Simulation summary

Ta2Si (I4/mcm), substitutional Pt on the Si site (Pt_{Si}), 1-in-8 replacement by r²SCAN+SOC => substitution energy 0.42 eV
padmaite (PdBiSe), substitutional Sn on the Pd site (Sn_{Pd}), 1-in-8 replacement by BEEF-vdW (remark: doubtful: it includes the strain energy of another functional's geometry) => substitution energy 0.81 eV
PbClBr (Pnma), Bi substituting for Pb, 1 in 8 by DFT (LDA) (remark: doubtful: it includes the strain energy of another functional's geometry) => substitution energy 2.48 eV
K2BaSnI6 (R3), Rb substituting for K (site 1 of 2), 1 in 6 by DFT-PBEsol => substitution energy -0.05 eV
BeZnSe2 (P-4m2), S substituting for Se, 1 in 16 by DFT-PBEsol => substitution energy -0.40 eV
MgHfPd2 (Fm-3m), Zr substituting for Hf, 1 in 8 by DFT-PBEsol => substitution energy 0.03 eV
Ba2LaPd4Sn3 (C222), substitutional Cs on the Ba site (Cs_{Ba}), 1-in-6 replacement by DFT-PBEsol => substitution energy 1.83 eV
CdHg2ZnS4 (P3m1), substitutional Bi on the Cd site (Bi_{Cd}), 1-in-4 replacement by r²SCAN+rVV10 => substitution energy 2.52 eV